[revPBE+D3] Na2SrGeS4 [No. 161]: E_form = -1.31 eV atom⁻¹
[HLE17] dysprosium(III) sulfide (Dy2S3) [No. 62], at the r2SCAN geometry (remark: 4f levels left out): calculated E_g = 1.34 eV; vs measured: band gap 1.77 eV (orthorhombic)
[mTASK] tetragonal scheelite bismuth orthovanadate, at the r2SCAN geometry: calculated smallest direct band-gap energy E_g,dir = 2.99 eV
[AM05] GdScS3 [No. 62]: m_spin(Gd) = 6.88 μ_B